First-principles data

Compound  Space group  System  Method  Result
Ca2Pb3O8  C2/m  -  DFT-PBEsol  compression modulus 97 GPa
strontium silver gold antimonide (Sr2AgAu4Sb3)  P-4m2, No. 115  lattice fixed to that of Ba2AgAu4Sb3  DFT-PBEsol  density of states N(E) averaged over approximately E_F ± 0.2 eV 0.309 states/eV per atom
HfSSe  P3m1, No. 156  at 4 GPa  PET-OMat-S+D3(BJ) (machine-learned potential)  V/N 21.1 Å^3/atom
Cd2MnI2Cl4  C2/m, No. 12  -  optB86b-vdW  net spin moment 0.56 Bohr magnetons per atom